formula	space group	system	theory	remark	result
CaBa3Se4	Cmmm, orthorhombic	-	DFT-PBEsol	-	Debye temperature (elastic) 230.6 K
GaBNP	P3m1, trigonal	-3% isotropic strain within the (10-10) plane	DFT-PBEsol	-	average volume per atom 11.2 Å3/atom
InHfSc2C	P4/mmm, tetragonal	+1.5% axial strain along [110] at fixed cross-section	hybrid DFT (HSE06)	-	theoretical band gap 0.00 eV
Hg3Na2KSbP	R3m, rhombohedral	-	PET-OMAD-S (machine-learned potential)	doubtful: it relaxed to a cell whose proportions differ from the given one's by over 8%; without LO-TO splitting	top zone-centre optical mode 252 cm⁻¹